First-principles data

Li2CuTaS4 in P-42m | HSE06 | calculated energy band gap: 3.36 eV
La17Sc15O48 in No. 2 | r²SCAN | calculated energy band gap: 4.41 eV
Cu2SiO3 in No. 36 | r²SCAN | calculated energy band gap: 1.64 eV
KPrMgCdS4 in No. 156 | r²SCAN (remark: 4f levels left out) | calculated energy band gap: 2.61 eV
Mg2TaN3 in No. 36 | HSEsol | calculated energy band gap: 4.19 eV
SrMg2O3 in No. 71 | r2SCAN0 | calculated energy band gap: 6.27 eV
GaCr(BO3)2 in No. 148 | HSE06 | calculated energy band gap: 5.08 eV
ZrTiRu2Rh2Al2 in P-4m2 | HSE06 | calculated energy band gap: 0.36 eV
orthorhombic NaTaO3 in Pnma | HSE06 | calculated energy band gap: 4.21 eV [experimental value: band gap = 4.0 eV (perovskite, approximate)]
TiFeRhAl in No. 129 | HSE06 | calculated energy band gap: 0.00 eV
BaLaThCu3Sb4 in I212121 | HSE06 | calculated energy band gap: 0.28 eV
TaO2Br in No. 191 | DD-RSH-CAM with spin-orbit coupling | calculated energy band gap: 4.68 eV